The complex formed by O-site N and O-site N in ordered Hf0.5Zr0.5O2 (Pc) (polar orthorhombic phase, Hf and Zr in alternate (001) planes, charge +1, spin 1/2, on the O site with 1 Hf and 2 Zr at a mean 2.11 Å and the O site with 1 Hf and 2 Zr at a mean 2.11 Å, about C1 symmetry, nucleus: Hf with 6 O at 2.04 to 2.25 Å and 1 N at 2.34 Å, 3.18 Å from the atom with the most spin) was studied in DD-PBE0 on HSE06 geometries (remark: the isotropic part lacks core polarization), where its ¹⁷⁷Hf isotropic hyperfine parameter a_iso equals 82.0 MHz and its axial part (A∥ − A_iso)/2 of the ¹⁷⁷Hf hyperfine tensor equals 5.76 MHz.
Within r2SCAN on HSE06 geometries, the complex formed by Hf-site Zr and Hf-site Lu in monoclinic hafnium oxide (charge 0, spin 1/2, about C1 symmetry, nucleus: Hf with 7 O at 2.04 to 2.20 Å, 2.11 Å from the atom with the most spin) (remark: the isotropic part lacks core polarization) is found to have a ¹⁷⁷Hf isotropic hyperfine parameter a_iso of -18.2 MHz and an axial part (A∥ − A_iso)/2 of the ¹⁷⁷Hf hyperfine tensor of -0.61 MHz.